Calculated properties

r²SCAN gives MnNi6AlH (space group #99) an enthalpy of formation of -0.29 eV per atom. HSE06 predicts that Sr2CrOsO6 (space group #148) has an enthalpy of formation of -2.25 eV per atom. r2SCANh predicts that CsAuHg (space group #129) has an enthalpy of formation of -0.29 eV per atom. r²SCAN predicts that Ba3Ru2As2F4 (space group I4/mmm) has an enthalpy of formation of -2.66 eV per atom. r²SCAN gives Ir2Si (space group #62) an enthalpy of formation of -0.49 eV per atom. r2SCAN+rVV10 gives Li3TlTiSe4 (space group #215) an enthalpy of formation of -1.16 eV per atom. r2SCAN+rVV10 gives Mn3Ni4Be2Bi (space group #129) an enthalpy of formation of -0.25 eV per atom. r²SCAN predicts that CsCl-type YAu has an enthalpy of formation of -0.92 eV per atom.